DFT results

In5GaAlP7 (R3m) / DFT (r2SCAN) / calculated band gap 1.0 eV
BaF6Ru (#166) / DFT (PBEsol) / calculated band gap 0.0 eV
AsBeRb (#194) / hybrid DFT (HSE06) / calculated band gap 1.5 eV
Cu2AsCl (P3m1), at 4.5 GPa / DFT (r2SCAN) / calculated band gap 0.0 eV